1. single gas-phase pair of neutral Re and Os atoms, in the lowest electronic state located: scalar-relativistic r2SCAN energy of the next electron configuration found above the lowest at 0.45 Å separation 0.80 eV, energy of the next electron configuration found above the lowest at 0.5 Å separation 0.88 eV, energy of the next electron configuration found above the lowest at 0.6 Å separation 0.27 eV, energy of the next electron configuration found above the lowest at 0.7 Å separation 0.38 eV, energy of the next electron configuration found above the lowest at 0.8 Å separation 0.07 eV, energy of the next electron configuration found above the lowest at 0.9 Å separation 0.34 eV